Relaxed structures from a DFT study of W substituting for Al at the coincidence interface of RuAl(110) with Si-terminated 3C-SiC(111)

They can include metastable forms and reference structures, such as a clean host or a free molecule. Learned potentials proposed many of the starting structures, and made any amorphous part.

A periodic cell (Al77C80Ru78Si80W), relaxed in r2SCAN with the first 66 atoms held:
316
Lattice="-8.9482 8.4365 0 -5.9655 -12.6547 0 -0.5415 -0.1772 22.9711" pbc="T T T"
Si -8.289 -10.577 20.204
Si -5.266 -9.76 20.234
Si -10.53 -8.459 20.198
Si -4.512 -6.818 20.2
Si -12.781 -6.377 20.186
Si -9.772 -5.571 20.23
Si -6.78 -4.674 20.187
Si -14.988 -4.277 20.176
Si -3.815 -3.89 20.176
Si -11.979 -3.455 20.225
Si -9.026 -2.583 20.207
Si -6.049 -1.75 20.206
Si -3.044 -0.958 20.249
Si -11.249 -0.465 20.199
Si -8.294 0.38 20.213
Si -5.274 1.254 20.211
Si -10.504 2.497 20.154
Si -7.533 3.328 20.23
Si -9.776 5.386 20.202
Si -7.515 -7.658 20.253
C -7.003 -9.369 20.807
C -9.242 -7.257 20.842
C -3.278 -5.556 20.793
C -11.516 -5.171 20.834
C -8.513 -4.281 20.769
C -5.529 -3.414 20.829
C -2.553 -2.675 20.818
C -10.742 -2.168 20.755
C -12.961 -0.067 20.777
C -10.011 0.809 20.804
C -7.011 1.589 20.839
C -9.258 3.713 20.79
C -6.299 4.602 20.774
C -8.579 6.693 20.828
C -6.235 -6.356 20.936
C -13.73 -3.068 20.883
C -7.768 -1.312 20.882
C -4.812 -0.457 20.858
C -1.851 0.372 20.894
C -4.04 2.533 20.858
Ru -6.372 -0.106 22.499
Ru -6.388 -4.475 22.636
Ru -15.377 -4.432 22.608
Ru -3.488 -0.151 22.619
Ru -9.481 -8.559 22.699
Ru -6.478 -8.618 22.744
Ru -3.326 -4.41 22.695
Ru -9.369 -4.341 22.678
Ru -9.439 -0.077 22.74
Al -11.008 1.851 22.734
Al -10.937 -6.439 22.801
Ru -12.351 -4.352 22.76
Al -4.968 -2.362 22.795
Al -2.024 -2.256 22.817
Al -10.909 -2.214 22.808
Al -7.884 -2.237 22.832
Al -7.847 1.945 22.787
Ru -6.439 4.141 22.818
Al -7.944 6.161 22.79
Al -7.885 -10.7 22.891
Al -7.975 -6.51 22.857
Al -4.991 -6.472 22.894
Al -13.923 -2.303 22.874
Ru -12.575 -0.149 22.872
Al -4.851 2.02 22.853
Ru -9.382 3.953 22.886
Al -7.367 -4.18 1.829
Al -4.389 -4.202 1.836
Ru -5.88 -2.082 1.835
Al -4.421 0.024 1.849
Ru -8.901 2.185 1.82
Ru -8.885 6.325 1.832
Ru -5.903 -10.544 1.91
Al -10.32 -8.407 1.907
Al -7.411 -8.407 1.863
Ru -11.859 -6.3 1.892
Ru -8.892 -6.267 1.882
Ru -5.916 -6.3 1.93
Al -13.358 -4.199 1.903
Al -10.402 -4.166 1.91
Ru -11.871 -2.054 1.888
Ru -8.868 -2.081 1.858
Ru -2.937 -2.061 1.856
Al -10.33 0.024 1.906
Al -7.374 0.032 1.859
Al -1.397 0.004 1.888
Ru -11.865 2.108 1.905
Ru -5.877 2.132 1.853
Ru -2.894 2.1 1.905
Al -4.477 -8.417 1.986
Al -10.453 4.257 1.953
Al -7.35 4.251 1.991
Al -7.364 -10.538 4.035
Ru -8.858 -8.422 3.986
Ru -5.921 -8.42 4.026
Al -10.349 -6.297 3.979
Al -7.395 -6.294 4.013
Al -4.406 -6.307 4.038
Ru -14.846 -4.212 3.999
Ru -11.874 -4.195 4.001
Ru -8.868 -4.175 3.963
Ru -5.887 -4.182 3.961
Ru -2.945 -4.194 4.003
Al -13.357 -2.08 4.036
Al -10.38 -2.071 3.994
Al -7.382 -2.07 3.981
Al -4.395 -2.075 4.002
Al -1.449 -2.087 3.971
Ru -11.861 0.036 4.018
Ru -8.875 0.045 3.977
Ru -5.896 0.028 3.958
Ru -2.913 0.022 3.983
Al -10.367 2.143 4.016
Al -7.41 2.145 3.977
Al -4.408 2.133 4.003
Ru -5.879 4.249 4.002
Ru -8.901 4.252 4.005
Al -7.404 6.346 3.984
Al -10.357 -4.18 6.048
Al -10.358 -8.417 6.069
Al -7.383 -8.417 6.116
Al -4.411 -8.405 6.121
Ru -11.879 -6.289 6.098
Ru -8.873 -6.297 6.095
Ru -5.901 -6.301 6.144
Al -13.372 -4.173 6.092
Al -7.39 -4.184 6.054
Al -4.403 -4.19 6.112
Ru -8.895 -2.065 6.088
Ru -5.887 -2.09 6.092
Al -10.373 0.047 6.107
Al -7.389 0.034 6.075
Al -4.396 0.014 6.069
Al -1.428 0.023 6.106
Ru -5.918 2.136 6.086
Ru -2.901 2.113 6.104
Ru -8.889 2.16 6.149
Al -10.392 4.24 6.115
Al -7.401 4.244 6.065
Ru -8.907 6.348 6.129
Ru -5.89 -10.527 6.18
Ru -11.859 -2.068 6.153
Ru -2.89 -2.09 6.154
Ru -11.863 2.152 6.154
Al -10.341 -6.298 8.145
Ru -8.896 -4.183 8.14
Al -7.404 -2.077 8.12
Al -4.416 2.104 8.102
Ru -8.892 -8.419 8.169
Ru -11.836 -4.164 8.174
Ru -5.93 -4.235 8.192
Al -4.396 -2.128 8.227
Al -10.354 -2.01 8.247
Ru -5.862 0.002 8.153
Ru -2.917 -0.026 8.247
Ru -8.869 0.068 8.202
Al -7.359 2.13 8.243
Ru -8.864 4.262 8.246
Ru -5.916 4.251 8.157
W -7.382 6.394 8.214
Al -7.421 -10.513 8.25
Ru -5.901 -8.373 8.258
Al -7.42 -6.319 8.266
Al -4.42 -6.292 8.295
Ru -14.86 -4.22 8.256
Ru -2.895 -4.191 8.28
Al -13.327 -2.047 8.287
Ru -11.877 0.092 8.254
Al -10.377 2.137 8.322
Al -1.434 -2.096 8.355
Al -10.403 -8.396 10.121
Al -7.448 -8.491 10.195
Al -7.506 -4.209 10.178
Al -4.514 -4.201 10.161
Al -13.253 -4.086 10.21
Al -10.293 -4.063 10.211
Al -10.384 0.078 10.239
Al -7.273 0.066 10.189
Al -10.27 4.199 10.238
Al -7.343 4.252 10.224
Al -4.429 -8.435 10.29
Ru -11.837 -6.277 10.328
Ru -5.983 -2.106 10.253
Ru -8.803 -2.038 10.309
Al -4.441 -0.131 10.276
Al -1.504 0.059 10.281
Ru -5.715 2.101 10.322
Ru -5.891 -10.54 10.366
Ru -9.057 -6.285 10.364
Ru -3.016 2.111 10.35
Ru -11.805 -2.05 10.452
Ru -8.775 2.089 10.534
Ru -11.972 2.213 10.649
Ru -6.086 -6.295 10.83
Ru -8.811 6.551 10.764
Ru -2.885 -2.299 10.858
Si -10.403 2.402 12.533
Si -8.295 -10.541 12.605
Si -5.366 -9.775 12.588
Si -4.508 -6.833 12.611
Si -12.738 -6.391 12.56
Si -9.749 -5.514 12.579
Si -15.006 -4.193 12.626
Si -11.999 -3.301 12.622
Si -9.045 -2.542 12.631
Si -6.075 -1.659 12.575
Si -11.32 -0.587 12.638
Si -5.358 1.323 12.622
Si -7.618 3.244 12.62
Si -10.567 -8.506 12.676
Si -7.589 -7.585 12.657
Si -6.789 -4.632 12.678
Si -3.855 -3.785 12.653
Si -3.124 -0.777 12.708
Si -8.34 0.477 12.654
Si -9.813 5.433 12.666
C -3.281 -5.511 13.135
C -6.285 -6.355 13.205
C -11.512 -5.069 13.197
C -2.59 -2.522 13.217
C -8.529 6.717 13.173
C -7.072 -9.28 13.291
C -9.317 -7.214 13.29
C -8.526 -4.244 13.288
C -5.558 -3.373 13.29
C -13.751 -2.992 13.314
C -7.796 -1.252 13.271
C -4.846 -0.391 13.29
C -13.043 -0.08 13.277
C -1.822 0.419 13.292
C -10.082 0.739 13.311
C -4.064 2.502 13.347
C -9.323 3.759 13.299
C -6.349 4.569 13.254
C -10.733 -2.175 13.409
C -7.064 1.645 13.384
Si -3.301 -5.542 15.107
Si -11.52 -5.096 15.125
Si -8.541 6.703 15.135
Si -7.061 -9.301 15.175
Si -9.294 -7.213 15.182
Si -6.288 -6.373 15.155
Si -8.536 -4.25 15.171
Si -5.562 -3.395 15.168
Si -13.761 -2.99 15.18
Si -2.599 -2.551 15.163
Si -10.762 -2.159 15.234
Si -7.799 -1.281 15.168
Si -4.83 -0.421 15.176
Si -13.025 -0.062 15.162
Si -1.829 0.405 15.18
Si -10.046 0.774 15.179
Si -7.054 1.653 15.219
Si -4.062 2.502 15.211
Si -9.305 3.751 15.169
Si -6.319 4.587 15.153
C -5.038 -5.109 15.736
C -6.548 -10.998 15.801
C -8.779 -8.89 15.832
C -5.8 -8.056 15.795
C -11.036 -6.79 15.771
C -8.023 -5.953 15.778
C -13.265 -4.698 15.764
C -10.269 -3.864 15.82
C -7.287 -2.985 15.794
C -4.315 -2.129 15.784
C -12.513 -1.74 15.817
C -1.33 -1.311 15.762
C -9.518 -0.892 15.833
C -6.548 -0.037 15.834
C -3.558 0.803 15.823
C -11.782 1.216 15.769
C -8.805 2.061 15.801
C -5.803 2.917 15.821
C -11.045 4.182 15.751
C -8.053 5.015 15.772
Si -6.546 -11 17.687
Si -8.778 -8.888 17.713
Si -5.791 -8.066 17.699
Si -11.03 -6.795 17.673
Si -8.025 -5.96 17.687
Si -5.043 -5.118 17.652
Si -13.259 -4.693 17.667
Si -10.27 -3.857 17.706
Si -7.287 -2.992 17.683
Si -4.311 -2.15 17.684
Si -12.504 -1.738 17.698
Si -1.33 -1.322 17.681
Si -9.52 -0.887 17.698
Si -6.544 -0.034 17.71
Si -3.559 0.803 17.707
Si -11.769 1.21 17.666
Si -8.785 2.057 17.683
Si -5.797 2.922 17.695
Si -11.034 4.169 17.66
Si -8.044 5.004 17.676
C -8.276 -10.594 18.324
C -5.286 -9.768 18.322
C -10.516 -8.473 18.303
C -7.51 -7.633 18.341
C -4.549 -6.798 18.301
C -12.774 -6.38 18.292
C -9.767 -5.553 18.32
C -6.77 -4.696 18.287
C -15.005 -4.266 18.291
C -3.815 -3.848 18.276
C -12.016 -3.444 18.313
C -9.008 -2.583 18.315
C -6.037 -1.732 18.321
C -3.063 -0.9 18.336
C -11.254 -0.472 18.293
C -8.276 0.37 18.324
C -5.285 1.231 18.327
C -10.525 2.475 18.271
C -7.533 3.31 18.312
C -9.779 5.421 18.289

A periodic cell (Al77C80Ru78Si80W), relaxed in r2SCAN with the first 66 atoms held:
316
Lattice="-8.9482 8.4365 0 -5.9655 -12.6547 0 -0.5415 -0.1772 22.9711" pbc="T T T"
Si -8.289 -10.577 20.204
Si -5.266 -9.76 20.234
Si -10.53 -8.459 20.198
Si -4.512 -6.818 20.2
Si -12.781 -6.377 20.186
Si -9.772 -5.571 20.23
Si -6.78 -4.674 20.187
Si -14.988 -4.277 20.176
Si -3.815 -3.89 20.176
Si -11.979 -3.455 20.225
Si -9.026 -2.583 20.207
Si -6.049 -1.75 20.206
Si -3.044 -0.958 20.249
Si -11.249 -0.465 20.199
Si -8.294 0.38 20.213
Si -5.274 1.254 20.211
Si -10.504 2.497 20.154
Si -7.533 3.328 20.23
Si -9.776 5.386 20.202
Si -7.515 -7.658 20.253
C -7.003 -9.369 20.807
C -9.242 -7.257 20.842
C -3.278 -5.556 20.793
C -11.516 -5.171 20.834
C -8.513 -4.281 20.769
C -5.529 -3.414 20.829
C -2.553 -2.675 20.818
C -10.742 -2.168 20.755
C -12.961 -0.067 20.777
C -10.011 0.809 20.804
C -7.011 1.589 20.839
C -9.258 3.713 20.79
C -6.299 4.602 20.774
C -8.579 6.693 20.828
C -6.235 -6.356 20.936
C -13.73 -3.068 20.883
C -7.768 -1.312 20.882
C -4.812 -0.457 20.858
C -1.851 0.372 20.894
C -4.04 2.533 20.858
Ru -6.372 -0.106 22.499
Ru -6.388 -4.475 22.636
Ru -15.377 -4.432 22.608
Ru -3.488 -0.151 22.619
Ru -9.481 -8.559 22.699
Ru -6.478 -8.618 22.744
Ru -3.326 -4.41 22.695
Ru -9.369 -4.341 22.678
Ru -9.439 -0.077 22.74
Al -11.008 1.851 22.734
Al -10.937 -6.439 22.801
Ru -12.351 -4.352 22.76
Al -4.968 -2.362 22.795
Al -2.024 -2.256 22.817
Al -10.909 -2.214 22.808
Al -7.884 -2.237 22.832
Al -7.847 1.945 22.787
Ru -6.439 4.141 22.818
Al -7.944 6.161 22.79
Al -7.885 -10.7 22.891
Al -7.975 -6.51 22.857
Al -4.991 -6.472 22.894
Al -13.923 -2.303 22.874
Ru -12.575 -0.149 22.872
Al -4.851 2.02 22.853
Ru -9.382 3.953 22.886
Al -7.368 -4.185 1.829
Al -4.389 -4.205 1.837
Ru -5.879 -2.087 1.835
Al -4.421 0.018 1.849
Ru -5.882 2.127 1.849
Ru -8.9 2.178 1.823
Ru -8.885 6.322 1.837
Ru -5.902 -10.547 1.905
Al -10.319 -8.412 1.907
Al -7.413 -8.411 1.869
Ru -11.858 -6.304 1.895
Ru -8.896 -6.273 1.89
Ru -5.916 -6.305 1.932
Al -13.358 -4.203 1.899
Al -10.4 -4.172 1.91
Ru -11.866 -2.058 1.881
Ru -8.868 -2.086 1.859
Ru -2.932 -2.064 1.863
Al -10.329 0.02 1.904
Al -7.375 0.026 1.858
Al -1.396 0.001 1.891
Ru -11.866 2.104 1.904
Ru -2.895 2.096 1.901
Al -4.477 -8.42 1.986
Al -7.353 4.248 1.988
Al -10.452 4.254 1.953
Al -7.372 -10.544 4.015
Ru -8.866 -8.434 3.996
Ru -5.918 -8.433 4.03
Al -10.367 -6.309 4.009
Al -7.396 -6.307 4.016
Al -4.408 -6.315 4.042
Ru -14.841 -4.206 4
Ru -11.873 -4.202 3.994
Ru -8.87 -4.188 3.967
Ru -5.89 -4.193 3.961
Ru -2.943 -4.199 4.005
Al -13.336 -2.086 4.003
Al -10.379 -2.08 3.993
Al -7.383 -2.081 3.982
Al -4.397 -2.084 4.003
Al -1.428 -2.094 4.001
Ru -11.858 0.033 4.014
Ru -8.876 0.035 3.975
Ru -5.899 0.016 3.954
Ru -2.912 0.015 3.99
Al -10.369 2.135 4.014
Al -7.41 2.135 3.981
Al -4.422 2.121 3.98
Ru -8.9 4.238 4.002
Ru -5.883 4.235 3.994
Al -7.407 6.338 3.995
Al -10.372 -8.42 6.073
Al -7.381 -8.421 6.107
Al -4.4 -8.403 6.118
Ru -11.882 -6.304 6.094
Ru -8.867 -6.312 6.108
Al -13.363 -4.203 6.1
Al -10.369 -4.195 6.053
Al -7.388 -4.199 6.055
Al -4.406 -4.206 6.113
Ru -11.872 -2.076 6.141
Ru -8.896 -2.08 6.089
Ru -5.891 -2.105 6.092
Al -10.378 0.03 6.103
Al -7.388 0.022 6.073
Al -4.412 0 6.062
Al -1.416 -0.008 6.095
Ru -8.895 2.143 6.143
Ru -5.911 2.122 6.082
Ru -2.907 2.1 6.105
Al -10.383 4.245 6.118
Al -7.398 4.232 6.071
Ru -8.884 6.34 6.149
Ru -5.883 -10.53 6.151
Ru -5.901 -6.319 6.156
Ru -2.904 -2.095 6.158
Ru -11.854 2.148 6.154
Al -10.371 -6.297 8.147
Ru -8.891 -4.2 8.135
Al -7.405 -2.091 8.124
Al -4.446 2.116 8.121
W -7.389 -10.563 8.237
Ru -8.878 -8.432 8.177
Ru -5.935 -4.251 8.198
Ru -14.853 -4.236 8.248
Ru -11.847 -4.193 8.165
Al -4.42 -2.156 8.231
Al -10.38 -2.048 8.237
Ru -8.879 0.048 8.194
Ru -5.86 -0.01 8.153
Ru -2.929 -0.039 8.241
Al -7.374 2.128 8.234
Ru -5.915 4.249 8.155
Ru -8.864 4.26 8.236
Ru -5.899 -8.396 8.274
Al -7.42 -6.326 8.279
Al -4.399 -6.282 8.295
Ru -2.9 -4.189 8.279
Al -13.307 -2.075 8.28
Al -1.412 -2.108 8.339
Ru -11.882 0.09 8.253
Al -10.358 2.15 8.325
Al -7.372 6.349 8.274
Al -10.415 -8.428 10.117
Al -7.43 -8.488 10.232
Al -7.518 -4.218 10.184
Al -4.512 -4.208 10.163
Al -13.222 -4.144 10.19
Al -10.308 -4.084 10.193
Al -7.289 0.046 10.183
Al -10.385 0.071 10.233
Al -10.255 4.207 10.231
Al -7.349 4.259 10.203
Al -4.413 -8.442 10.306
Ru -8.823 -2.053 10.295
Ru -5.988 -2.119 10.259
Al -4.456 -0.126 10.286
Al -1.496 0.018 10.284
Ru -5.746 2.086 10.319
Ru -5.859 -10.585 10.383
Ru -11.805 -6.309 10.351
Ru -9.052 -6.307 10.365
Ru -2.987 2.107 10.353
Ru -11.812 -2.06 10.453
Ru -8.773 2.079 10.537
Ru -11.964 2.21 10.645
Ru -6.075 -6.302 10.821
Ru -2.894 -2.293 10.85
Ru -8.816 6.524 10.76
Si -10.4 2.407 12.531
Si -8.29 -10.535 12.618
Si -5.374 -9.755 12.604
Si -4.508 -6.823 12.613
Si -12.736 -6.384 12.556
Si -9.752 -5.509 12.576
Si -15.007 -4.184 12.623
Si -12.001 -3.293 12.618
Si -9.044 -2.537 12.625
Si -6.073 -1.653 12.577
Si -11.322 -0.58 12.639
Si -5.358 1.328 12.617
Si -7.615 3.248 12.614
Si -10.572 -8.492 12.672
Si -7.593 -7.576 12.668
Si -6.788 -4.624 12.678
Si -3.853 -3.777 12.652
Si -3.121 -0.772 12.706
Si -8.338 0.482 12.653
Si -9.808 5.436 12.664
C -3.279 -5.504 13.134
C -6.286 -6.346 13.207
C -11.513 -5.06 13.197
C -2.586 -2.517 13.213
C -8.524 6.725 13.169
C -7.073 -9.268 13.305
C -9.32 -7.206 13.293
C -8.526 -4.239 13.284
C -5.556 -3.367 13.291
C -13.753 -2.98 13.313
C -7.796 -1.248 13.269
C -4.844 -0.385 13.289
C -13.043 -0.068 13.282
C -1.821 0.423 13.297
C -10.081 0.744 13.31
C -4.064 2.511 13.339
C -9.32 3.762 13.298
C -6.351 4.575 13.254
C -10.734 -2.169 13.405
C -7.063 1.651 13.383
Si -3.299 -5.538 15.106
Si -11.52 -5.09 15.123
Si -8.54 6.707 15.133
Si -7.062 -9.294 15.184
Si -9.296 -7.207 15.184
Si -6.288 -6.367 15.158
Si -8.536 -4.246 15.168
Si -5.561 -3.391 15.169
Si -13.763 -2.984 15.18
Si -2.597 -2.547 15.162
Si -10.763 -2.154 15.231
Si -7.798 -1.277 15.166
Si -4.829 -0.417 15.175
Si -13.024 -0.055 15.166
Si -1.828 0.407 15.183
Si -10.045 0.778 15.179
Si -7.053 1.657 15.218
Si -4.062 2.508 15.208
Si -9.303 3.754 15.167
Si -6.32 4.592 15.152
C -5.037 -5.105 15.737
C -11.043 4.186 15.749
C -6.549 -10.993 15.803
C -8.781 -8.885 15.834
C -5.799 -8.05 15.799
C -11.038 -6.784 15.771
C -8.024 -5.948 15.779
C -13.266 -4.692 15.762
C -10.269 -3.859 15.819
C -7.286 -2.981 15.793
C -4.313 -2.125 15.783
C -12.513 -1.736 15.816
C -1.328 -1.308 15.763
C -9.518 -0.888 15.831
C -6.547 -0.033 15.833
C -3.557 0.808 15.822
C -11.78 1.221 15.771
C -8.804 2.064 15.801
C -5.802 2.922 15.82
C -8.053 5.019 15.772
Si -6.546 -10.997 17.689
Si -8.779 -8.885 17.714
Si -5.791 -8.063 17.701
Si -11.031 -6.792 17.673
Si -8.025 -5.957 17.688
Si -5.042 -5.115 17.653
Si -13.26 -4.69 17.666
Si -10.27 -3.854 17.705
Si -7.286 -2.99 17.682
Si -4.31 -2.147 17.684
Si -12.504 -1.736 17.698
Si -1.329 -1.321 17.681
Si -9.52 -0.885 17.697
Si -6.544 -0.032 17.709
Si -3.559 0.806 17.706
Si -11.768 1.212 17.666
Si -8.784 2.059 17.683
Si -5.797 2.924 17.695
Si -11.033 4.171 17.659
Si -8.044 5.006 17.676
C -8.276 -10.592 18.325
C -5.285 -9.766 18.323
C -10.517 -8.47 18.304
C -7.511 -7.631 18.342
C -4.548 -6.795 18.302
C -12.775 -6.377 18.292
C -9.768 -5.55 18.32
C -6.77 -4.694 18.287
C -15.005 -4.264 18.291
C -3.814 -3.845 18.276
C -12.016 -3.442 18.313
C -9.008 -2.581 18.315
C -6.037 -1.73 18.32
C -3.063 -0.897 18.336
C -11.254 -0.47 18.293
C -8.276 0.372 18.324
C -5.285 1.233 18.327
C -10.524 2.477 18.271
C -7.533 3.312 18.312
C -9.779 5.423 18.289
